Simulation summary

amorphous oxide with a metal composition of In:Ga:Zn = 10:1:1, 60 In atoms, quenched sample no. 7, free of defects
functional: r2SCAN meta-GGA
remark: not checked against measurements; a learned potential made the glass
initial-state σ(ΔEB) of In 1s across atoms: 0.32 eV
minimum initial-state In 1s binding energy shift relative to the mean: -0.95 eV
maximum initial-state In 1s CLS (site BE minus the atoms' mean BE): 0.82 eV